First-principles data

We ran HSE06 on the H-F pair (H<sub>i</sub>–F<sub>i</sub>) in c-indium oxide (charge +1, spin 1/2, about C1 symmetry, nucleus: In with 5 O at 2.10 to 2.21 Å and 1 F at 2.14 Å, 4.38 Å from the atom with the most spin) (remark: the defect's images may have set the spin's place) and found that its e²Qq/h of ¹¹⁵In is 237 MHz, its asymmetry parameter η is 0.54, its net unpaired spin inside the atomic Voronoi polyhedron is 0.001 electrons, its local s-channel spin population (PAW-sphere projection) is -0.005 electrons, its N<sub>p</sub>↑ − N<sub>p</sub>↓ in the atom's PAW sphere is -0.001 electrons and its d-orbital spin population in the atom's PAW sphere is 0.007 electrons.
When a missing In atom (v<sub>In</sub>) in monoclinic IGZO (InGaZnO<sub>4</sub>) (P2/m, #10) (Ga and Zn ordered in rows, charge 0, spin 1/2, on the In site with 6 O at a mean 2.19 Å, about C1 symmetry, nucleus: In with 6 O at 2.08 to 2.41 Å, 2.41 Å from the atom with the most spin) is calculated with HSE06 (remark: the state is in doubt), the e²Qq/h of ¹¹⁵In is 233 MHz, the asymmetry parameter η is 0.62, the net unpaired spin inside the atomic Voronoi polyhedron is -0.002 electrons, the local s-channel spin population (PAW-sphere projection) is -0.001 electrons and the N<sub>p</sub>↑ − N<sub>p</sub>↓ in the atom's PAW sphere is -0.002 electrons.